DFT results

[PBE0-D3(BJ) on r2SCAN+rVV10 geometries] amorphous Si36N22C28H54 (SiCN:H, [H] = 39 at.%), reaction Si-N + NH3 → Si-NH2 + H-N of one molecule with one Si-N bond, one representative 1.72 Å bond, attacked Si coordinated by 2 N and 2 C, leaving N by 3 Si at 113° and 121° to that bond (remark: not checked against measurements; the glass is a bond-switching model): E(pre-reaction complex) − E(empty glass) − E(free molecule) = -0.41 eV
[r2SCAN on r2SCAN+rVV10 geometries] porous organosilicate glass (SiCOH) with two methyl groups to three Si (modelled as Si27C18O45H54), reaction Si-O + HCl → Si-Cl + H-O of one molecule with one Si-O bond, at one 1.61 Å bond picked as typical, with the attacked Si bonded to 4 O, and the leaving O to 2 Si at an angle of 149° to the bond (remark: not checked against measurements; the glass is a bond-switching model): E(pre-reaction complex) − E(empty glass) − E(free molecule) = -0.23 eV